First-principles data

B2GP-PLYP-D3(BJ)//ωB97X-D3(BJ) run on electron-attachment-induced cleavage of vapor-phase AlH2(NH2) into neutral AlH(NH2) and the atomic hydrogen anion (remark: not checked against measurements) finished: 0 K thermochemical threshold energy = 3.06 eV
r2SCAN run on Si segregated at the Σ9 (221)[1-10] symmetric tilt grain boundary in fcc Cu, A = 0.77 nm² per solute (remark: this method missed its lab check) finished: segregation energy at the preferred site with respect to the substitutional position in bulk Cu (negative = exothermic) = -0.22 eV